## adsorbate-free wurtzite-type ZnO(10-10), surface Zn atom (bonded to H and 3 O; 0.3 Å above the adsorbate-free surface's top heavy atom) beside reacted GeH4 (split into GeH3 (on O) and H (on Zn)), at a coverage of 0.75/nm²
r2SCAN on r2SCAN+rVV10 geometries results
remark: other products may be lower
atoms-in-molecules (AIM) charge on Zn in the ground state: 1.03 e
Bader atomic charge q(Zn) in the core-hole final state, hole charge counted: 1.63 e

## amorphous InZnO_x (In/Zn = 5/1), In atom (bonded to 6 O at 2.12 to 2.43 Å), defect-free, melt-quenched sample 4
HSE06 on r2SCAN geometries results
remark: such values missed their lab check, which had only other elements; a learned potential made the glass
¹¹⁵In NMR quadrupolar coupling parameter C_Q: -257 MHz

## HfO2:Ca (Pca2₁, 6.25% cation-site substitution, 3.12% of O sites vacant for charge balance), (111) thin film, -2% epitaxial strain, one Hf30Ca2O62 SQS supercell, lowest unconstrained path found for ferroelectric switching of 32 f.u.
LDA results
remark: not checked against measurements
polarization switching barrier: 26.6 meV per formula unit

## α-cristobalite SiO2(101) with 4.9 single silanols per nm², reaction O-AlMe2* + MeOH → O-AlMe(OMe)* + CH4 (co-reactant's ligand exchange; following O-H* + AlMe3 → O-AlMe2* + CH4; the grafted Al is bonded to one O and one OH of the surface), 1.63 nm² cell
HSE06-D3(BJ)//r2SCAN+rVV10 with a CCSD(T) cluster correction results
remark: not checked against measurements
pre-reaction adsorption energy (negative = energetically favorable): -0.94 eV
final-state energy with the by-product desorbed, referenced to the isolated reactants: -1.04 eV
energy of reaction with all products still adsorbed, relative to the isolated reactants: -1.29 eV
gaseous product desorption energy: 0.25 eV

## amorphous InGaZnO_x (In/Ga/Zn molar ratio 3/1/1), O atom (bonded to 3 In and 1 Zn; 3.61 Å from the defect) at interstitial H (charge -1; as a hydroxyl; nearest metals Zn at 2.4 Å, In at 2.6 Å, Ga at 2.6 Å, In at 2.7 Å and In at 2.9 Å)
HSE06 on r2SCAN geometries results
remark: such values missed their lab check; a learned potential made the glass; metals trap two of the electrons, and in HSE06 such forms are almost never as stable as charge +1; includes a lasting rearrangement of the glass
¹⁷O NMR quadrupolar coupling parameter C_Q: 1.38 MHz

## hydroxylated (-111) surface of monoclinic HfO2 with 2.3 terminal OH/nm² and 2.3 bridging OH/nm², band of the rock of CH3 bonded to C (mixed with the twist of CH2 bonded to C and Zn; the lower in wavenumber of 2 such; 2 modes per cell) at the reacting site after the step O-H* + ZnEt2 → O-ZnEt* + C2H6, 1.3 nm² surface cell
PBEsol results
remark: such values missed their lab check in r2SCAN+rVV10; the product may have lower forms
intensity-weighted average harmonic wavenumber: 907 1/cm

## a shorted capacitor of polar (Pca21) ZrO2 (001) between NiAl(110) electrodes, 8 cation planes thick, CsCl-type NiAl strained to fit the film, abrupt single-domain model, polarization counted from cubic fluorite
RPBE on r2SCAN+rVV10 geometries results
remark: the same calculation in HSE06 missed its lab check; the electrode is strained by up to 7.8%; an electrode reconstructed
Schottky barrier for electrons ΦBn (P toward the contact): 1.04 eV

## alpha-gallium oxide (R-3c, #167), P(O) defect, q = +5, P relaxed into a vacancy–P_i-like complex, phonon–electron scattering omitted, n_def = 1 × 10^20 cm^-3, directional avg.
r2SCAN + T-matrix and Boltzmann transport results
remark: this method missed its lab check on dopants that give free carriers; the defect's scattering is probably a little low
relative reduction in κph (300 K): 38 %
Δ(1/κ) at 300 K: 37 m K/kW

## clean Si0.75Ge0.25(001)-2×1, band of the scissor of AsH2 bonded to Si (one mode per cell) at the reacting site after the step AsH3(g) → AsH2* + H* (at the two atoms of one dimer (bare Si and bare Si)), 2.4 nm² surface cell
rev-vdW-DF2 results
remark: not checked against measurements; the product may have lower forms
out-of-plane IR intensity per cell: 0.6 km/mol

## isolated slab with 6 metal-atom layers built from bulk ferroelectric Pca21 ZrO2 in the (111) orientation, polar axis c, with 1 × (OH⁻ added on the positive face and H⁺ added on the negative face), doped with 1 Si for Zr per 46 Å² cell, dopants in the outermost cation layer at the polarization's positive face
PBEsol on r2SCAN+rVV10 geometries results
remark: the same calculation in r2SCAN+rVV10 missed its lab check
silicon segregation energy ΔE_seg (zero at the film center, negative = more stable): -1.420 eV per Si

## amorphous InGaO_x (In/Ga = 1/2), O atom (bonded to 4 Ga at 1.83 to 2.10 Å), defect-free, melt-quenched sample 8
HSE06 on r2SCAN geometries results
remark: such values missed their lab check; a learned potential made the glass
¹⁷O NMR quadrupolar coupling parameter C_Q: -2.93 MHz

## SiH2I2* → SiH2I* + I* step on PtSi(011) with Si termination, axes b < a < c, and 17.7 Pt per nm² preadsorbed, supercell area of 1.58 nm²
rev-vdW-DF2 results
remark: this method missed its lab check on clean surfaces' barriers; an adsorbed state may be short-lived; it may split as it lands; the saddle is mainly another motion than the bond's breaking; further bonds break past the saddle
ETS − EIS, with the adsorbed reactant as initial state: 0.14 eV